Simulation summary

trichlorosulfonium tetrachloroaluminate (AlSCl7) in Pc, #7 by r2SCAN with spin–orbit coupling → SOC-induced valence-band spin splitting 6 meV, SOC-induced conduction-band spin splitting 2 meV
AgCa2Ir3Sn4 in P-4m2, #115 by r2SCAN → intraband plasma frequency 3.96 eV, Fermi velocity v_F (rms) 4.93 ×10⁵ m/s, ρ_0λ product 16.1 ×10⁻¹⁶ Ω m², smallest principal plasma frequency 2.83 eV, plasma frequency along the direction where it is highest 4.41 eV, ρλ product along the best axis 13.2 ×10⁻¹⁶ Ω m²
Ce2CI2 in R-3m by r2SCAN+rVV10 → magnetic moment on the cerium atom 0.86 μ_B, magnetic moment on the carbon atom -0.11 μ_B
Ga3NbTi5 in P6_3/mcm, #193 by r2SCAN → Curie temperature (Tc) 339 K, magnetic ordering temperature in the mean-field approximation 441 K, Curie–Weiss temperature 441 K, spin-wave bandwidth 248 meV
ordered TlI0.2Br0.8 in I4/mmm, #139 by r2SCAN+rVV10 → n(Tl 6s) per atom summed over filled states 2.0, centroid of the occupied Tl 6s PDOS (E_VBM = 0) -4.39 eV, n(Tl 6p) per atom summed over filled states 0.8, n(I 5p) per atom summed over filled states 5.2, centroid of the occupied I 5p PDOS (E_VBM = 0) -2.10 eV, n(Br 4p) per atom summed over filled states 5.4
BaPb2Sn3Te6 in C2/m, #12 by r2SCAN+rVV10 → energy above the convex hull 37 meV/atom, E_coh 3.44 eV/atom, D_calc 6.70 g/cm^3, spin-orbit-corrected formation energy per atom -0.584 eV/atom
C15H18ClNO2 in P-1, #2 by r2SCAN+rVV10 → hole effective mass perpendicular to the bc plane 7.0 mₑ
MgNi2P in Cmcm by r2SCAN → colour parameter L* 76, redness (a*) -1, yellowness (b*) 12, CIELAB chroma C* 12